At the harmonic transition-state theory on optB88-vdW//rev-vdW-DF2 level, the reaction SiH3N(CH3)2* → SiH2N(CH3)2* + H* on Si-terminated IrSi(011) (axes b < a < c) (remark: the same calculation in rev-vdW-DF2 missed its lab check on barriers; a pose with a barely broken bond is lower; it probably has a faster way to split; the saddle is mainly another motion than the bond's breaking) shows a decadic logarithm of the forward rate coefficient in s⁻¹ at 200 °C of 11.1, a decadic logarithm of the forward rate coefficient in s⁻¹ at 300 °C of 11.3 and a decadic logarithm of the forward rate coefficient in s⁻¹ at 400 °C of 11.3. According to optB88-vdW//rev-vdW-DF2, the reaction Ru(cod)(CO)3(g) + 4 N2H4(g) → Ru(s) + 8 HCN(g) + 3 CO(g) + 10 H2(g) (cod: 1,5-cyclooctadiene) (remark: this method missed its lab check, putting depositions too far uphill) has a ΔE_elec of reaction of 11.60 eV, a reaction free energy at 200 °C with each gas at 1 bar of -2.22 eV, a reaction free energy at 300 °C with each gas at 1 bar of -4.49 eV and a reaction free energy at 400 °C with each gas at 1 bar of -6.79 eV. At the DFT (PBEsol) level, the band of the bend of SiH bonded to two Cl and Si (the lower in wavenumber of 2 such; one mode per cell) at the reacting site after the step SiH2Cl2(g) → SiHCl2* + H* (at the two atoms of one dimer (bare Si and bare Si)) on clean Si0.25Ge0.75(001)-2×1 (computational cell 2.5 nm² in area) (remark: not checked against measurements; the product may have lower forms; rough, from few k-points) shows an in-plane IR intensity per cell (x + y) of 73 km/mol. According to DFT (r2SCAN), polar orthorhombic (Pca21) HfO2 with Ce on 12.5% of the cation sites, with the dopants clustered on neighbouring sites (stress-free, Hf28Ce4O64 cell) (remark: not checked against measurements) has a mean high-frequency relative permittivity of 5.00.